PBE, unrelaxed run on CdMn2O4 in I41/amd finished: average altermagnetic spin splitting (PBE) = 0.057 eV, max. AM spin splitting (DFT-PBE) = 0.32 eV, max. site magmom (PBE) = 3.12 Bohr magnetons